Relaxed structures from a DFT study of interstitial O near the interface of amorphous Al2O3 on amorphous SiO2

They can include metastable forms and reference structures, such as a clean host or a free molecule. Learned potentials proposed many of the starting structures, and made any amorphous part.

A periodic cell (Al52O149Si35, charge -2), relaxed in r2SCAN:
236
Lattice="11 0 0 0 11 0 0 0 24.3453" pbc="T T T"
Si 7.414 7.286 0.028
Al 5.379 0.835 0.094
Al 2.584 2.862 0.111
O 4.251 8.527 0.224
Si 9.121 5.046 0.264
O 1.153 1.888 0.377
O 4.166 2.085 0.389
O 2.545 10.21 0.607
Al 1.055 0.143 0.726
Al 10.602 2.737 0.819
Al 5.354 5.277 0.846
O 8.056 4.075 0.946
O 9.554 1.414 1.124
O 6.578 6.451 1.079
O 8.235 8.322 1.075
Al 9.956 7.727 1.201
O 9.691 5.996 1.527
O 5.134 0.109 1.722
O 1.997 8.061 1.721
Al 4.014 9.692 1.7
O 2.772 3.55 1.772
O 4.184 6.048 1.846
O 5.678 3.909 1.928
Al 2.472 6.383 2.006
Al 4.331 2.816 2.097
O 10.935 3.433 2.428
Al 8.589 1.028 2.465
Al 7.376 3.795 2.524
O 0.677 10.836 2.485
O 10.56 8.492 2.606
Al 7.321 8.901 2.633
O 5.543 8.561 2.671
O 7.517 10.644 2.704
O 1.192 5.461 2.789
Al 10.35 5.096 2.909
Al 1.318 9.173 2.92
O 7.198 2.064 2.981
Al 1.597 3.681 3.122
Al 5.99 0.725 3.199
Al 4.943 6.932 3.174
O 3.083 9.888 3.233
O 4.489 1.97 3.639
O 8.678 4.395 3.591
O 3.241 6.952 3.811
Al 0.364 0.886 3.877
O 9.609 1.267 3.927
O 1.708 2.002 3.9
O 8.271 8.283 3.991
O 6.063 5.969 4.067
O 10.155 6.209 4.275
Al 10.156 7.95 4.284
O 2.735 4.126 4.482
O 0.911 8.572 4.566
Al 3.846 10.344 4.715
O 5.564 10.788 4.681
Al 3.184 2.382 4.977
Al 2.905 5.785 5.032
Al 9.008 5.184 5.247
Al 9.375 2.323 5.344
O 10.856 3.221 5.423
O 0.248 10.925 5.454
O 3.009 0.592 5.656
Al 7.816 8.204 5.72
O 3.521 8.912 5.722
Al 6.097 5.998 5.809
O 8.325 3.608 5.985
O 7.944 6.389 6.015
Al 1.856 8.335 5.976
O 4.289 5.761 6.069
O 9.751 8.33 6.134
O 7.94 10.031 6.059
Al 6.482 0.031 6.226
O 1.872 6.627 6.328
O 6.077 7.776 6.288
Al 9.667 10.406 6.391
Al 1.583 0.165 6.582
O 6.502 1.661 6.649
O 9.427 1.21 6.712
O 3.488 2.988 6.74
O 10.185 5.447 6.682
Al 4.69 8.578 6.95
Al 10.907 3.924 6.986
Al 7.082 3.171 7.127
O 6.073 4.6 7.074
O 5.574 10.047 7.315
Al 4.312 4.549 7.384
O 1.631 9.531 7.382
Al 9.697 6.884 7.553
O 1.217 1.442 7.728
O 1.456 4.237 7.71
Al 1.752 5.936 7.997
Al 2.423 2.805 8.229
O 10.064 10.47 8.162
Al 10.438 1.302 8.288
O 10.069 3.1 8.365
O 3.463 5.854 8.483
O 0.304 6.932 8.514
O 8.694 8.113 8.524
O 3.963 8.783 8.591
O 8.621 5.688 8.764
O 7.333 3.268 8.969
Al 2.37 9.394 9.019
Al 5.67 9.632 9.038
O 4.241 3.613 9.053
Al 8.888 9.706 9.211
Al 8.936 4.046 9.331
Al 7.681 7.006 9.427
O 7.283 10.401 9.375
O 6.167 7.936 9.691
O 5.01 0.138 9.761
O 1.877 2.745 9.943
Al 5.827 3.651 9.856
O 2.367 10.857 9.999
O 10.767 1.042 10.167
Al 3.693 5.302 10.201
O 1.64 5.465 10.207
Al 0.577 6.902 10.261
O 1.84 8.201 10.312
O 5.597 5.282 10.471
Al 6.62 0.653 10.554
Al 1.515 1.251 10.794
O 9.489 9.866 10.824
O 9.7 4.17 10.905
O 8.239 1.224 10.996
O 5.878 2.411 11.146
Al 3.958 10.825 11.124
Si 9.608 0.409 11.207
O 7.743 6.762 11.172
O 3.957 6.853 11.186
Al 1.432 3.968 11.277
Al 5.819 6.975 11.271
O 10.286 7.288 11.278
Si 2.87 7.973 11.631
O 3.243 4.157 11.715
O 3.62 9.32 11.904
O 5.76 10.909 11.983
O 3.047 1.006 12.069
O 0.881 2.373 12.183
Si 9.001 7.09 12.193
O 7.516 4.003 12.299
Si 9.103 4.3 12.405
Si 6.369 2.966 12.64
O 0.835 4.934 12.644
O 10.162 0.607 12.721
O 1.933 7.372 12.788
O 5.981 7.753 12.857
O 9.195 5.755 13.087
O 8.543 8.28 13.181
Si 10.732 2.013 13.305
Si 3.624 4.024 13.309
O 9.66 3.184 13.401
O 5.229 3.858 13.37
Si 6.028 0.246 13.539
O 6.785 1.697 13.563
Si 1.571 5.984 13.585
Si 3.173 1.104 13.7
Si 7.054 8.421 13.851
O 3.029 2.684 14.03
O 3.001 5.311 14.076
O 4.579 0.5 14.216
O 6.826 10.021 14.182
O 2.043 0.189 14.394
O 0.126 1.791 14.848
O 0.616 6.42 14.791
O 7.088 7.734 15.314
Si 1.008 0.646 15.559
O 0.123 10.431 16.096
Si 10.938 6.542 16.234
O 9.753 5.466 16.494
O 10.316 8.022 16.45
O 1.857 1.282 16.751
Si 6.863 7.838 16.906
O 5.397 7.221 17.197
Si 10.654 9.389 17.242
O 1.094 6.287 17.317
O 7.047 9.419 17.37
O 8.148 1.196 17.649
O 1.648 3.714 17.6
O 7.8 6.759 17.666
Si 8.843 5.541 17.847
O 3.177 8.231 17.784
O 8.207 4.03 18.024
Si 1.865 2.195 18.068
O 9.415 9.972 18.072
Si 7.939 10.598 18.129
Si 1.826 5.191 18.232
O 3.394 5.603 18.172
Si 4.185 7.03 18.22
O 0.763 9.11 18.354
Si 8.027 2.529 18.654
O 3.297 2.024 18.809
Si 2.267 9.004 18.868
O 2.83 10.488 19.048
O 0.74 1.645 19.113
O 9.772 6.068 19.07
O 6.539 2.312 19.281
O 7.283 10.785 19.605
O 1.114 5.146 19.691
Si 3.368 0.769 19.847
O 4.662 7.177 19.761
O 9.071 2.409 19.903
Si 6.366 0.989 20.231
O 2.346 8.152 20.228
O 4.855 0.481 20.28
Si 10.713 5.687 20.349
Si 0.791 1.33 20.727
Si 3.621 7.48 20.997
O 2.365 1.093 21.087
O 9.746 4.653 21.122
O 10.896 0.08 21.157
Si 9.643 3.078 21.295
O 0.171 2.583 21.515
O 0.114 6.755 21.451
O 6.706 1.384 21.719
O 3.183 6.146 21.765
O 4.411 8.514 21.931
O 10.017 8.916 22.08
O 8.714 2.699 22.548
Si 10.169 10.462 22.495
Si 0.191 7.909 22.585
O 8.7 0.084 22.707
O 1.683 8.504 22.739
Si 7.798 1.401 22.912
O 2.428 4.006 23.205
Si 3.187 5.423 23.232
O 6.59 8.193 23.339
Si 5.159 8.975 23.27
O 5.273 10.552 23.307
O 4.735 5.13 23.614
O 8.436 6.221 23.661
O 0.007 10.567 23.842
O 10.349 4.142 24.127
O 10.825 7.548 24.108
O 6.969 1.492 24.271
O 2.47 6.418 24.334
Al 2.393 8.341 24.325

A periodic cell (Al52O149Si35, charge -2), relaxed in r2SCAN:
236
Lattice="11 0 0 0 11 0 0 0 24.3453" pbc="T T T"
Al 2.564 2.776 0.028
Al 2.474 8.323 0.013
Si 7.17 7.116 0.135
O 3.018 6.499 0.182
O 0.999 1.907 0.274
Al 6.159 3.943 0.291
Si 8.998 5.018 0.311
O 4.274 8.847 0.388
O 2.337 10.258 0.563
Al 0.882 0.199 0.696
Al 10.476 2.68 0.794
O 7.823 4.127 1.037
O 9.283 1.49 1.103
O 6.278 6.204 1.089
Al 9.817 7.664 1.142
O 8.061 8.153 1.109
O 9.6 5.929 1.549
Al 3.761 10.139 1.594
O 4.976 0.429 1.703
O 2.817 3.191 1.749
O 1.878 8.006 1.659
O 5.656 3.538 1.899
Al 2.508 6.392 2.12
O 10.871 3.314 2.386
O 4.057 5.529 2.488
O 10.466 8.476 2.491
O 0.577 10.865 2.453
Al 8.502 1.057 2.557
O 1.208 5.275 2.574
O 7.417 10.682 2.603
Al 5.56 6.442 2.671
Al 7.339 8.941 2.692
Al 4.161 3.713 2.785
Al 1.165 9.178 2.77
Al 7.247 3.923 2.893
Al 10.406 5.038 2.885
O 5.808 8.144 2.92
Al 1.539 3.475 2.959
Al 5.788 1.044 3.236
O 7.225 2.13 3.248
O 3.043 9.926 3.186
O 8.835 4.328 3.615
Al 0.33 0.798 3.939
O 9.611 1.24 3.949
O 4.517 2.232 3.861
O 6.323 5.285 3.856
O 2.74 7.006 3.891
O 1.636 1.941 3.974
O 8.358 8.344 3.996
O 2.818 4.007 4.234
O 10.284 6.21 4.224
Al 10.135 7.954 4.247
O 0.801 8.704 4.462
O 5.515 10.868 4.607
Al 3.84 10.311 4.7
Al 2.932 5.611 4.902
Al 3.13 2.287 5.035
Al 9.157 5.159 5.244
Al 2.111 7.941 5.247
Al 9.38 2.371 5.313
O 10.819 3.366 5.404
O 0.228 10.913 5.506
O 2.999 0.536 5.663
Al 6.199 5.835 5.675
Al 7.826 8.164 5.703
O 3.548 8.865 5.671
O 4.392 5.576 5.792
O 7.939 6.329 5.772
O 8.328 3.628 5.987
O 7.94 10.023 6.016
O 9.73 8.271 6.148
Al 6.475 0.026 6.162
O 1.934 6.474 6.2
O 6.057 7.641 6.199
Al 9.65 10.451 6.391
Al 1.59 0.07 6.641
O 9.431 1.262 6.688
O 6.494 1.636 6.673
O 3.419 3.029 6.702
O 10.212 5.513 6.707
Al 4.703 8.509 6.925
Al 10.905 3.967 7.019
Al 7.118 3.138 7.135
O 6.105 4.573 7.053
O 5.617 9.974 7.239
Al 4.348 4.531 7.306
O 1.669 9.602 7.522
Al 9.861 6.994 7.567
O 1.222 1.475 7.69
O 1.449 4.268 7.751
Al 1.822 5.974 7.901
Al 2.402 2.819 8.23
O 10.031 10.516 8.152
Al 10.462 1.32 8.273
O 3.546 5.882 8.347
O 10.079 3.11 8.366
O 0.424 6.948 8.514
O 8.789 8.112 8.553
O 4.038 8.766 8.596
O 8.656 5.672 8.747
O 7.358 3.255 8.966
O 4.255 3.636 9.008
Al 2.443 9.42 9.032
Al 5.697 9.623 8.994
Al 8.912 9.717 9.218
Al 8.955 4.049 9.345
O 7.306 10.398 9.341
Al 7.755 6.994 9.412
O 5.048 0.134 9.739
O 6.246 7.928 9.651
Al 5.842 3.65 9.829
O 1.919 2.742 9.957
Al 3.74 5.334 10.129
O 2.439 10.868 10.063
O 10.819 1.044 10.162
O 1.778 5.475 10.21
Al 0.691 6.905 10.263
O 1.918 8.221 10.336
O 5.642 5.289 10.42
Al 6.659 0.657 10.515
Al 1.562 1.246 10.813
O 9.514 9.871 10.828
O 8.282 1.232 10.949
O 9.774 4.161 10.898
O 5.914 2.424 11.128
O 4.028 6.866 11.14
Al 4.016 10.841 11.136
Si 9.648 0.419 11.187
O 7.812 6.752 11.159
Al 5.88 6.979 11.222
Al 1.53 3.969 11.288
O 10.366 7.267 11.257
Si 2.96 7.99 11.629
O 3.328 4.145 11.717
O 3.717 9.327 11.921
O 5.818 10.936 11.965
O 3.12 1.008 12.124
O 0.947 2.361 12.211
Si 9.076 7.076 12.173
O 7.593 4.002 12.265
Si 9.179 4.293 12.397
Si 6.438 2.976 12.612
O 0.917 4.947 12.637
O 10.187 0.609 12.707
O 2.034 7.381 12.791
O 6.037 7.781 12.792
O 9.271 5.748 13.077
O 8.609 8.253 13.179
Si 10.78 1.993 13.313
Si 3.71 4.029 13.308
O 9.733 3.188 13.413
O 5.316 3.871 13.368
Si 6.113 0.264 13.516
O 6.874 1.711 13.533
Si 1.663 5.995 13.575
Si 3.269 1.119 13.746
Si 7.103 8.431 13.798
O 3.122 2.703 14.064
O 3.085 5.318 14.075
O 6.926 10.035 14.133
O 4.687 0.517 14.238
O 2.167 0.221 14.509
O 0.704 6.455 14.774
O 0.137 1.712 14.858
O 7.03 7.739 15.261
Si 1.08 0.658 15.627
Si 0.021 6.56 16.21
O 0.302 10.395 16.228
O 9.844 5.462 16.424
O 10.364 8.025 16.459
O 1.827 1.402 16.823
Si 6.889 7.873 16.853
O 1.19 6.338 17.292
O 5.428 7.342 17.291
Si 10.723 9.349 17.315
O 7.141 9.451 17.285
O 7.828 6.752 17.544
O 8.22 1.212 17.604
O 1.754 3.821 17.695
Si 8.873 5.545 17.728
O 8.203 4.046 17.904
O 3.245 8.386 17.97
Si 1.859 2.289 18.149
O 9.476 9.993 18.098
Si 7.998 10.617 18.079
Si 1.905 5.311 18.294
O 3.461 5.763 18.347
Si 4.265 7.186 18.372
O 0.73 8.943 18.497
Si 8.018 2.561 18.565
O 3.279 2.043 18.886
O 9.787 6.087 18.952
O 6.504 2.303 19.133
Si 2.225 9.007 19.056
O 0.708 1.796 19.201
O 2.569 10.55 19.271
O 7.266 10.803 19.524
O 1.139 5.297 19.727
Si 3.285 0.815 19.95
O 9.025 2.532 19.851
O 4.797 7.363 19.904
Si 6.296 0.989 20.091
O 4.802 0.421 20.194
Si 10.695 5.83 20.274
O 2.413 8.126 20.394
Si 0.738 1.456 20.815
O 9.743 4.813 21.081
O 2.315 1.248 21.187
Si 9.562 3.247 21.228
Si 3.755 7.585 21.156
O 10.855 0.197 21.276
O 10.991 7.002 21.29
O 6.595 1.436 21.577
O 0.039 2.69 21.58
O 3.553 6.231 21.988
O 4.313 8.778 22.108
O 9.863 9.054 22.119
O 8.473 2.992 22.392
Si 0.018 7.975 22.584
Si 10.013 10.593 22.554
O 8.608 0.392 22.761
Si 7.628 1.667 22.769
O 1.532 8.433 22.903
O 2.432 4.206 23.407
Si 3.52 5.378 23.405
O 6.409 7.992 23.385
Si 5.228 9.097 23.403
O 5.76 10.583 23.49
O 5 4.722 23.625
O 8.169 6.066 23.714
O 3.825 1.76 23.88
O 6.633 2.14 24.017
O 10.511 7.367 23.974
O 10.757 10.542 23.954
O 10.138 4.066 24.128
Al 5.242 1.008 24.336

A periodic cell (Al52O149Si35, charge -2), relaxed in r2SCAN:
236
Lattice="11 0 0 0 11 0 0 0 24.3453" pbc="T T T"
Al 2.373 8.428 0.032
Al 2.539 2.785 0.071
O 2.842 6.586 0.096
O 0.946 1.95 0.235
Si 7.13 7.378 0.216
O 4.167 8.94 0.337
Si 8.817 5.166 0.433
O 2.182 10.326 0.585
Al 0.672 0.258 0.726
Al 10.474 2.785 0.795
Al 5.624 4.842 0.802
O 9.518 1.416 1.214
O 7.552 4.469 1.168
O 6.103 6.582 1.185
Al 9.85 7.769 1.186
O 8.093 8.32 1.198
Al 3.693 10.293 1.504
O 9.576 6.05 1.619
O 5 0.464 1.68
O 1.922 8.034 1.718
O 2.721 3.135 1.826
O 5.632 3.454 1.927
O 4.166 5.35 1.979
Al 2.592 6.384 1.969
O 10.899 3.466 2.384
O 10.544 8.54 2.547
O 0.591 10.914 2.529
Al 8.527 1.135 2.58
O 1.282 5.421 2.743
O 7.416 10.786 2.677
Al 4.132 3.632 2.783
Al 7.37 9.044 2.78
Al 1.279 9.232 2.827
Al 7.173 3.985 2.922
Al 10.392 5.136 2.913
Al 5.216 6.704 2.894
Al 1.538 3.594 3.057
O 5.84 8.326 3.096
O 3.054 10.023 3.14
Al 5.837 1.045 3.205
O 7.255 2.195 3.309
O 8.779 4.406 3.637
O 3.479 6.928 3.575
O 4.502 2.189 3.88
O 6.148 5.392 3.882
Al 0.334 0.874 3.961
O 9.618 1.29 3.994
O 8.441 8.42 4.034
O 1.595 2.079 4.121
O 2.945 4.143 4.24
O 10.285 6.245 4.288
Al 10.216 7.986 4.262
O 0.954 8.616 4.497
Al 3.87 10.312 4.649
O 5.534 10.897 4.626
Al 2.989 5.85 4.843
Al 3.166 2.332 5.062
Al 9.323 2.408 5.331
Al 9.162 5.171 5.267
O 10.73 3.455 5.401
O 0.244 10.898 5.501
O 3.538 8.872 5.643
O 3.014 0.537 5.662
Al 6.174 5.886 5.688
Al 7.851 8.19 5.699
O 7.947 6.354 5.802
O 4.34 5.738 5.919
Al 1.861 8.371 5.932
O 8.292 3.659 6.034
O 7.946 10.04 6.059
Al 6.472 0.045 6.167
O 1.921 6.63 6.17
O 6.097 7.688 6.193
O 9.799 8.318 6.187
Al 9.652 10.465 6.399
Al 1.591 0.161 6.609
O 9.462 1.28 6.699
O 6.504 1.638 6.73
O 3.424 3.052 6.719
O 10.21 5.54 6.752
Al 4.723 8.521 6.867
Al 10.869 3.98 7.033
O 6.06 4.598 7.051
Al 7.069 3.169 7.156
O 5.603 9.989 7.237
Al 4.307 4.591 7.32
O 1.651 9.515 7.369
Al 9.808 7.005 7.591
O 1.224 1.476 7.717
O 1.435 4.277 7.717
Al 1.777 5.982 7.852
Al 2.418 2.855 8.249
O 10.057 10.518 8.163
Al 10.445 1.339 8.293
O 10.062 3.129 8.389
O 3.463 5.892 8.395
O 0.417 6.999 8.498
O 3.982 8.763 8.523
O 8.743 8.139 8.557
O 8.636 5.71 8.765
O 7.319 3.301 8.983
O 4.209 3.649 9.016
Al 2.405 9.38 9.003
Al 5.676 9.627 8.976
Al 8.894 9.743 9.217
O 7.282 10.41 9.336
Al 8.921 4.075 9.353
Al 7.707 7.024 9.423
O 5.012 0.131 9.711
O 6.187 7.944 9.661
Al 5.796 3.667 9.845
O 1.876 2.757 9.951
O 2.383 10.858 9.969
O 10.783 1.055 10.169
Al 3.671 5.339 10.16
O 1.697 5.471 10.241
Al 0.639 6.903 10.264
O 1.869 8.224 10.323
O 5.583 5.301 10.438
Al 6.625 0.661 10.508
Al 1.532 1.251 10.791
O 9.487 9.888 10.832
O 8.245 1.242 10.949
O 9.731 4.179 10.907
O 5.87 2.417 11.122
Al 3.979 10.832 11.095
Si 9.611 0.434 11.203
O 7.755 6.769 11.165
O 3.973 6.881 11.15
Al 5.829 6.983 11.245
O 10.305 7.276 11.245
Al 1.466 3.971 11.304
Si 2.898 7.994 11.637
O 3.28 4.155 11.708
O 3.643 9.343 11.907
O 5.776 10.914 11.94
O 3.062 1.014 12.037
O 0.9 2.369 12.194
Si 9.022 7.089 12.179
O 7.544 3.992 12.267
Si 9.127 4.301 12.404
Si 6.393 2.959 12.614
O 10.146 0.629 12.722
O 0.874 4.935 12.673
O 1.97 7.376 12.789
O 5.985 7.749 12.835
O 9.217 5.759 13.077
O 8.55 8.261 13.186
Si 10.747 2.018 13.318
Si 3.666 4.023 13.299
O 9.683 3.198 13.414
O 5.269 3.854 13.363
Si 6.045 0.238 13.501
O 6.812 1.683 13.524
Si 1.627 5.988 13.599
Si 3.189 1.105 13.672
Si 7.051 8.407 13.842
O 3.06 2.684 14.011
O 3.062 5.316 14.07
O 6.837 10.014 14.147
O 4.596 0.495 14.175
O 2.053 0.187 14.354
O 0.703 6.44 14.82
O 0.144 1.778 14.857
O 7.029 7.729 15.311
Si 1.051 0.639 15.552
O 0.175 10.434 16.127
Si 0.035 6.523 16.27
O 9.83 5.459 16.471
O 10.434 8.007 16.515
O 1.952 1.283 16.703
Si 6.877 7.816 16.917
O 1.176 6.203 17.348
O 5.441 7.178 17.306
Si 10.715 9.396 17.286
O 7.076 9.397 17.369
O 8.191 1.163 17.584
O 7.871 6.748 17.616
O 1.648 3.643 17.701
Si 8.887 5.51 17.801
O 3.151 8.086 17.824
O 8.225 4.007 17.914
Si 1.878 2.1 18.084
O 9.441 9.946 18.086
Si 7.966 10.585 18.115
Si 1.878 5.125 18.309
O 3.457 5.52 18.306
Si 4.22 6.969 18.321
O 0.819 9.176 18.419
Si 8.047 2.514 18.56
O 3.278 1.963 18.883
Si 2.326 8.961 18.894
O 0.742 1.397 19.026
O 3.055 10.383 18.962
O 6.537 2.308 19.14
O 9.788 5.978 19.065
O 7.292 10.816 19.577
O 9.092 2.424 19.81
O 1.143 5.131 19.751
Si 3.401 0.667 19.863
O 4.678 7.235 19.858
Si 6.382 1.047 20.176
O 2.353 8.18 20.303
O 4.89 0.517 20.355
Si 10.716 5.638 20.367
Si 0.764 1.191 20.667
O 2.296 0.805 21.044
Si 3.635 7.545 21.096
O 10.704 0.138 21.232
Si 9.744 3.006 21.205
O 9.765 4.598 21.161
O 0.317 2.607 21.28
O 0.087 6.741 21.438
O 6.788 1.602 21.595
O 3.29 6.195 21.882
O 4.298 8.668 22.045
O 9.942 8.869 22.02
O 8.996 2.439 22.502
Si 9.954 10.401 22.497
Si 0.09 7.868 22.596
O 8.438 10.925 22.685
Si 7.787 1.399 22.843
O 1.564 8.465 22.841
Si 3.34 5.446 23.341
Si 5.109 9.195 23.334
O 5.466 10.715 23.312
O 6.422 8.253 23.449
O 2.315 4.229 23.48
O 4.871 4.982 23.613
O 8.101 6.292 23.834
O 10.689 10.478 23.907
O 3.908 1.924 23.954
O 10.614 7.419 24.062
O 6.98 1.747 24.174
O 9.883 4.143 24.238
Al 5.347 1.136 24.328

A periodic cell (Al52O149Si35, charge -1, net moment 1 μB), relaxed in r2SCAN:
236
Lattice="11 0 0 0 11 0 0 0 24.3453" pbc="T T T"
Al 5.353 0.993 0.054
Al 2.452 2.878 0.059
Si 7.225 7.504 0.168
O 0.962 1.956 0.269
O 4.03 2.111 0.347
O 4.167 8.744 0.257
Si 8.797 5.198 0.406
O 2.358 10.359 0.541
Al 0.825 0.227 0.721
Al 10.466 2.819 0.836
Al 5.68 5.045 0.799
O 7.505 4.486 1.101
O 9.433 1.512 1.188
O 6.246 6.706 1.173
Al 9.896 7.791 1.192
O 8.18 8.439 1.161
O 9.513 6.091 1.611
Al 3.802 10.016 1.566
O 5.107 0.236 1.693
O 2.599 3.505 1.732
O 1.971 8.105 1.663
Al 2.395 6.39 1.77
O 4.089 5.954 1.902
O 5.472 3.832 2.043
Al 4.139 2.775 2.088
O 10.886 3.523 2.409
O 0.611 10.874 2.489
Al 8.507 1.257 2.586
O 10.582 8.499 2.589
O 1.19 5.542 2.719
Al 7.421 9.09 2.764
O 7.484 10.834 2.768
Al 7.088 4.097 2.943
Al 10.316 5.17 2.909
Al 5.269 6.889 2.907
O 5.778 8.557 2.921
Al 1.291 9.204 2.879
Al 1.524 3.721 3.127
Al 5.933 0.855 3.246
O 7.12 2.251 3.178
O 3.062 9.952 3.17
O 4.365 1.936 3.629
O 8.719 4.441 3.632
O 3.551 6.925 3.706
Al 0.329 0.884 3.906
O 1.63 2.039 3.921
O 6.229 5.621 3.868
O 9.608 1.341 3.978
O 8.41 8.375 4.026
O 10.247 6.231 4.309
Al 10.223 7.968 4.303
O 2.71 4.146 4.427
O 0.983 8.57 4.531
Al 3.858 10.345 4.674
O 5.554 10.855 4.695
Al 2.991 5.784 4.947
Al 3.128 2.381 4.972
Al 9.131 5.177 5.293
Al 9.406 2.365 5.406
O 10.849 3.331 5.433
O 0.245 10.907 5.458
O 2.985 0.573 5.62
O 3.548 8.883 5.649
Al 6.186 5.923 5.703
Al 7.87 8.198 5.723
O 4.387 5.692 5.942
O 7.972 6.372 5.911
O 8.357 3.636 6.024
Al 1.879 8.359 5.984
O 6.09 7.729 6.116
O 7.979 10.029 6.068
Al 6.514 0.031 6.221
O 9.823 8.32 6.173
O 1.975 6.633 6.252
Al 9.69 10.424 6.425
Al 1.588 0.169 6.586
O 9.478 1.233 6.745
O 6.555 1.649 6.688
O 3.506 2.991 6.691
O 10.252 5.495 6.729
Al 4.739 8.537 6.875
Al 10.962 3.959 7.029
O 6.126 4.593 7.038
Al 7.126 3.166 7.158
Al 4.37 4.536 7.329
O 5.641 9.98 7.276
O 1.668 9.537 7.371
Al 9.817 6.942 7.6
O 1.254 1.463 7.716
O 1.526 4.255 7.707
Al 1.844 5.956 7.949
Al 2.493 2.815 8.234
O 10.113 10.481 8.18
Al 10.491 1.32 8.321
O 10.121 3.12 8.381
O 3.554 5.856 8.416
O 0.43 6.977 8.499
O 8.758 8.124 8.535
O 3.996 8.756 8.521
O 8.692 5.702 8.759
O 7.375 3.292 8.978
O 4.278 3.589 8.997
Al 2.428 9.394 9.009
Al 5.709 9.604 9.008
Al 8.937 9.716 9.232
Al 8.98 4.062 9.347
Al 7.737 7.006 9.419
O 7.322 10.384 9.356
O 5.053 0.113 9.727
O 6.21 7.916 9.651
Al 5.849 3.644 9.847
O 1.922 2.746 9.937
O 2.421 10.863 9.978
O 10.823 1.047 10.177
Al 3.731 5.328 10.175
O 1.733 5.474 10.182
Al 0.663 6.907 10.264
O 1.902 8.22 10.317
O 5.623 5.278 10.443
Al 6.665 0.644 10.526
Al 1.573 1.253 10.801
O 9.535 9.875 10.841
O 9.772 4.176 10.904
O 8.286 1.228 10.954
O 5.914 2.404 11.127
Al 4.015 10.831 11.111
Si 9.652 0.422 11.212
O 7.785 6.758 11.159
O 4.007 6.87 11.161
O 10.328 7.277 11.233
Al 1.493 3.971 11.27
Al 5.865 6.969 11.251
Si 2.931 7.99 11.635
O 3.304 4.159 11.694
O 3.681 9.334 11.903
O 5.807 10.915 11.958
O 3.091 1.006 12.055
O 0.935 2.38 12.186
Si 9.051 7.09 12.172
O 7.579 3.992 12.26
Si 9.161 4.305 12.4
Si 6.426 2.964 12.617
O 0.894 4.959 12.615
O 10.192 0.629 12.725
O 1.99 7.384 12.784
O 6.024 7.761 12.825
O 9.246 5.763 13.073
O 8.589 8.277 13.162
Si 10.784 2.025 13.312
O 5.293 3.865 13.347
Si 3.688 4.027 13.289
O 9.72 3.204 13.411
Si 6.08 0.248 13.517
O 6.844 1.695 13.537
Si 1.634 5.989 13.576
Si 3.225 1.108 13.69
Si 7.095 8.422 13.825
O 3.091 2.69 14.012
O 3.064 5.314 14.055
O 4.633 0.502 14.194
O 6.879 10.022 14.154
O 2.096 0.195 14.388
O 0.684 6.414 14.789
O 0.176 1.789 14.852
O 7.101 7.73 15.286
Si 1.063 0.644 15.558
O 0.184 10.429 16.108
Si 10.988 6.53 16.223
O 10.377 8.014 16.444
O 9.785 5.468 16.454
O 1.916 1.286 16.747
Si 6.873 7.828 16.876
O 5.409 7.203 17.181
Si 10.685 9.384 17.238
O 1.124 6.247 17.322
O 7.051 9.409 17.347
O 8.162 1.181 17.59
O 7.822 6.755 17.629
O 1.625 3.679 17.682
Si 8.856 5.529 17.791
O 3.16 8.175 17.771
O 8.204 4.021 17.938
O 9.424 9.961 18.043
Si 1.856 2.147 18.096
Si 7.948 10.59 18.089
O 3.419 5.577 18.23
Si 4.205 7.011 18.213
Si 1.844 5.17 18.267
O 0.763 9.106 18.388
Si 8.026 2.526 18.571
O 3.268 2.003 18.879
Si 2.277 8.969 18.859
O 9.771 6.02 19.04
O 2.894 10.434 19.014
O 0.73 1.493 19.09
O 6.527 2.311 19.181
O 7.29 10.803 19.566
O 1.131 5.174 19.727
O 4.713 7.235 19.747
O 9.072 2.433 19.827
Si 3.362 0.71 19.86
Si 6.359 1.012 20.16
O 2.364 8.135 20.239
O 4.862 0.474 20.286
Si 10.702 5.684 20.333
Si 0.762 1.253 20.719
Si 3.671 7.508 20.977
O 2.321 0.944 21.097
O 9.753 4.649 21.135
Si 9.681 3.062 21.214
O 10.776 0.114 21.263
O 0.229 2.61 21.396
O 0.064 6.784 21.422
O 6.705 1.492 21.628
O 3.321 6.159 21.767
O 4.352 8.585 21.962
O 9.888 8.893 22.106
O 8.828 2.597 22.492
Si 10.002 10.435 22.54
Si 0.084 7.899 22.584
O 8.512 0.018 22.737
Si 7.755 1.435 22.844
O 1.546 8.563 22.752
O 2.415 4.087 23.206
Si 3.276 5.442 23.224
Si 5.068 9.158 23.271
O 5.143 10.734 23.258
O 6.506 8.428 23.437
O 4.793 5.101 23.689
O 8.149 6.367 23.792
O 10.763 10.505 23.943
O 10.718 7.447 24.091
O 6.912 1.683 24.183
O 9.903 4.185 24.256
O 2.538 6.498 24.266
Al 2.337 8.454 24.282
